Simulation summary

We ran r2SCANh on LuO6Sr2Ta in No. 225 and found that its E_f is -3.4 eV atom⁻¹.
When Os3Si3SrY in No. 129 is calculated with DFT-r2SCAN, the magnetization M is 0.0 μB/atom.
When Fe5Li9O14 in No. 1 is calculated with r2SCAN+U, the E_f is -1.8 eV atom⁻¹.
We ran DFT-r2SCAN on Ga2Gd6Pd in No. 71 and found that its site magnetic moment (max.) is 7.37 μ_B, its volume magnetization μ_0M is 0.00 T, its magnitude of the spin polarisation P at the Fermi energy is 0.0 % and its energy advantage of parallel spin alignment over the best alternative arrangement is -24 meV per magnetic atom.